{"compound": "Pt2Si", "space_group": "I4/mmm", "system": "free-standing 1.32 nm thick (101) film, 12 atomic layers, both faces Pt-terminated and cut 0.82 Å above the next Si layer, 300 K, current along [010], by projection on atomic spheres", "method": "r²SCAN", "share of the ballistic conductance (layer 1 from the top, Pt) [%]": 12.7, "share of the ballistic conductance (layer 2 from the top, Si) [%]": 2.1, "share of the ballistic conductance (layer 3 from the top, Pt) [%]": 11.2, "share of the ballistic conductance (layer 4 from the top, Pt) [%]": 10.7, "share of the ballistic conductance (layer 5 from the top, Si) [%]": 2.1, "share of the ballistic conductance (layer 6 from the top, Pt) [%]": 11.1}
{"compound": "OsSi", "space_group": "Pm-3m, No. 221", "system": "free-standing (111) slab, 1.78 nm thick,, 21 atomic layers thick, Si-terminated top and bottom, current in the [10-1] direction at 300 K, site-projected within atomic spheres", "method": "r²SCAN", "share of the ballistic conductance (layer 7 from the top, Si) [%]": 2.2, "share of the ballistic conductance (layer 8 from the top, Os) [%]": 6.2, "share of the ballistic conductance (layer 9 from the top, Si) [%]": 2.0, "share of the ballistic conductance (layer 10 from the top, Os) [%]": 6.5, "share of the ballistic conductance (layer 11 from the top, Si) [%]": 1.9}
{"compound": "NiSi", "space_group": "Pnma, No. 62", "system": "free-standing (001) slab, 1.11 nm thick,, atomic layers: 16, termination: Si on Ni (both surfaces), as-cut outer layer spacing: 0.59 Å, adsorbate: F (ordered, top surface, 5.9 atoms/nm²), temperature: 300 K, current direction: [010], projection: atomic spheres", "method": "r²SCAN", "share of the ballistic conductance (layer 12 from the top, Si) [%]": 2.2, "share of the ballistic conductance (layer 13 from the top, Si) [%]": 2.4, "share of the ballistic conductance (layer 14 from the top, Ni) [%]": 9.6, "share of the ballistic conductance (layer 15 from the top, Ni) [%]": 12.6, "share of the ballistic conductance (layer 16 from the top, Si) [%]": 4.9}
{"compound": "MoP", "space_group": "P-6m2, No. 187", "system": "unsupported Ø 2.05 nm nanowire with [0001] axial orientation, made, longitudinal transport at 300 K, one 73-atom Mo37P36 unit per period, from projections onto atom-centered spheres", "method": "r²SCAN", "remark": "magnetic here, unlike the bulk, perhaps spuriously; functionals differ widely on its moments; its moments gain little, and may vanish with more k-points", "share of the ballistic conductance (on the undercoordinated atoms) [%]": 39.0}